Simulation summary

pristine W(110) compared to a-SiO<sub>2</sub> with a surface OH density of 4.1 per nm², initial uptake of WCl5 after the inhibitor bis(dimethylamino)dimethylsilane (100 Pa; a full layer wherever it stays), precursor pressure of 10 Pa by transition-state theory on optB88-vdW//r2SCAN+rVV10 (no better than guessing on published processes) (remark: r2SCAN+rVV10 missed its lab check on sticking probabilities; first steps on ideal surfaces, not a film's selectivity; one patch of a glass that a learned potential made; the slab has a lower form; this approach missed its lab check on selectivity; uptake on W(110) is rough) => log10 of the uptake rate on W(110) over that on SiO2 (250 °C) 4.2
hydroxylated monoclinic ZrO2(-111), with 4.5 bridging OH per nm², reaction OH* + MeSO3H → O3SMe* + H2O (surface group's replacement), 1.33 nm² cell by r2SCAN+rVV10 (remark: not checked against measurements; the product isn't quite the equation's) => reaction energy (from the separated reactants to the separated products) -1.76 eV, reaction energy (from the separated reactants to the adsorbed products, before desorption) -1.98 eV, desorption energy of the gaseous product 0.22 eV
freestanding (110)-oriented cubic fluorite CeO<sub>2</sub> (Fm-3m) film 8 cation layers thick, adsorbate density 1 H<sub>2</sub>O/42 Å² on each face by r2SCAN+rVV10 (remark: not checked against measurements) => surface stress along the cell's 5.43 Å edge (positive if tensile) -0.35 N/m, surface stress perpendicular to the cell's 5.43 Å edge (positive if tensile) 2.00 N/m, magnitude of the shear surface stress along the cell's 5.43 Å edge 0.09 N/m
regular Si-O bond near the interface of monoclinic HfO2(001) on amorphous SiO2, 0.6 Å into the amorphous SiO2 from interface 1, total charge 0, reaction: Si-O + H2 → Si-H + H-O by r2SCAN+rVV10 (remark: one path at one site in one model; the bonds that change differ from those named; may include a change elsewhere in the stack; more than one step, with one saddle converged; not checked against measurements) => energy of the transition state relative to the neutral site alone and H2 in the gas 2.17 eV